Calculated properties

With HSE06, we obtain for neutral V_Si in tetragonal Y2SiSe (P4/mmm, No. 123) (32-atom cell) a near-Fermi-level density of states (DOS, window half-width ≈ 0.4 eV) of 0.241 states/eV per atom.
Calculations on Zn_Al (site 2 of 3) in rhombohedral ordered In0.5Al2.5N2As (R3, No. 146) (1 in 10) with MACE-MPA-0 (machine-learned potential) yield a substitution energy of 1.6 eV.
Calculations on Ti_La in rhombohedral barium lanthanum ruthenium oxide (Ba2LaRuO6) (R-3, No. 148) (1 in 4) with optPBE-vdW (remark: not the ground state; doubtful: the moment doesn't fit the electron count, so bands are partly filled on this k-mesh) yield a net spin magnetisation per cell of 7.809 μB and a largest on-site spin moment of 1.655 μB.
With r²SCAN, we obtain for the (010) facet of monoclinic Au-In-Al compound Au3InAl (P2_1/m, No. 11) (8.5 Å film) a nearest-neighbor distance averaged over all atoms of 2.664 Å, a vertical distance between the film's topmost and bottommost nuclei of 7.050 Å and a smallest interatomic separation of 2.598 Å.
With HSE06, we obtain for a neutral Mn interstitial in KMnCl3 (P21/m) (30-atom cell) (remark: not the ground state) a calculated maximum gap around the Fermi energy of 1.759 eV, a calculated energy separation between the highest filled and lowest empty states of 1.200 eV, a net spin magnetisation per cell of 33 μB and a largest on-site spin moment of 4.512 μB.
Calculations on neutral Mn_Ca (site 3 of 5) in monoclinic calcium manganese phosphide (Ca5MnP4) (Cm, No. 8) (30-atom cell) with PBEsol+DMFT (remark: not the ground state) yield a maximum dynamically screened moment of a d shell in the paramagnetic state of 4.784 μB and a maximum equal-time d-shell moment of 4.808 μB.
With LDA, we obtain for Pd4BiSe (C2/m) a near-Fermi-level density of states (DOS, window half-width ≈ 0.4 eV) of 0.512 states/eV per atom.
Calculations on neutral V_O (4-fold site) in rhombohedral calcium bismuth zirconium oxide (CaBi2ZrO6) (R3, No. 146) (30-atom cell) with mBEEF yield a calculated maximum gap around the Fermi energy of 1.573 eV and a calculated energy separation between the highest filled and lowest empty states of 1.573 eV.
Calculations on CaPbO3 (Pnma) with HSE06 yield a calculated lowest direct band-gap energy E_dir of 1.763 eV.
Calculations on LuBiO4 (P21/c) with PBEsol yield a conduction-band effective mass of 0.25 m_e.
With LDA, we obtain for the (11-20) surface of ScPo (P63/mmc) (8.0 Å film) a near-Fermi-level density of states (DOS, window half-width ≈ 0.2 eV) of 0.953 states/eV per atom.
With r²SCAN, we obtain for tetragonal V-Au compound VAu3 (I4/mmm, No. 139) a lattice parameter a of 4.125 Å and a unit-cell parameter c of 7.937 Å.